We ran MACE-MPA-0+D3(BJ) (machine-learned potential) on Sr₂HfSnO₆ (#83) and found that its bulk modulus is 152 GPa.
We ran DFT-PBEsol on Ag₆ZnSn (#25) and found that its bulk modulus is 107 GPa.
We ran MACE-MPA-0 (machine-learned potential) on MgCd2ZnSe4 (Pm) and found that its bulk modulus is 44 GPa.
We ran PET-MAD-S 1.6 (machine-learned potential) on ZrPdPb₂ (#129) and found that its bulk modulus is 71 GPa.
When HfZrO4 (P-4m2) is calculated with DFT-PBEsol, the bulk modulus is 199 GPa.
We ran MACE-MPA-0 (machine-learned potential) on CsKI2 (P-3m1) and found that its bulk modulus is 10 GPa.
We ran SevenNet-0+D3(BJ) (machine-learned potential) on HfZr₃S₈ (#121) and found that its bulk modulus is 85 GPa.
When ZnTe (F-43m) is calculated with DFT-PBEsol, the bulk modulus is 51 GPa. As measured, it has a bulk modulus of 52 GPa.